Computed values

| Compound | Symmetry | System | Theory | Remark | Result |
|---|---|---|---|---|---|
| Heusler LuAu2In | - | Pb_In, on 1 of 8 sublattice sites | TPSS | - | average DOS within approximately ±0.4 eV of the Fermi level 0.336 states/eV per atom |
| MgGePb2N4 | No. 82 | Ag_Ge, on 1 of 4 sublattice sites | DFT (PBEsol) | - | average DOS within approximately ±0.4 eV of the Fermi level 0.269 states/eV per atom |
| SrCa | No. 123 | Va_Sr^×, 32 atoms/cell | DFT (PBE) | - | average DOS within approximately ±0.4 eV of the Fermi level 1.294 states/eV per atom |
| LiGa3 | No. 221 | - | MS2 | - | average DOS within approximately ±0.4 eV of the Fermi level 0.303 states/eV per atom |
| Co2ZrSi2 | No. 139 | Si_Zr^×, 25 atoms/cell | DFT (PBEsol) | - | average DOS within approximately ±0.4 eV of the Fermi level 0.594 states/eV per atom; near-EF spin polarization 1.12 %; total magnetization of the cell 0.707 μ_B; largest atomic spin magnetic moment 0.128 μ_B |
| hexagonal close-packed Zn(10-10) surface | - | t_film = 11.5 Å | DFT (PBE) | - | average DOS within approximately ±0.4 eV of the Fermi level 0.251 states/eV per atom |
| TiSe | No. 194 | B_i^×, 36 atoms/cell | GFN1-xTB (tight binding) | - | average DOS within approximately ±0.4 eV of the Fermi level 3.149 states/eV per atom |
| Ni4Al2BiSb | No. 6 | - | DFT (r2SCAN) | - | average DOS within approximately ±0.4 eV of the Fermi level 0.389 states/eV per atom |
| shandite-type Ni3Sn2S2 | - | - | DFT (PBE) | doubtful | average DOS within approximately ±0.4 eV of the Fermi level 0.485 states/eV per atom |
| CsCl-type RuAl | - | - | DFT (PBE) | - | average DOS within approximately ±0.4 eV of the Fermi level 0.726 states/eV per atom |
| Fe5PtNi4 | No. 123 | - | BLYP | - | average DOS within approximately ±0.4 eV of the Fermi level 0.740 states/eV per atom; near-EF spin polarization -47.96 %; largest atomic spin magnetic moment 2.670 μ_B |
| Ti3C2Ge MAX phase | - | - | DFT (PBEsol) | - | average DOS within approximately ±0.4 eV of the Fermi level 0.305 states/eV per atom |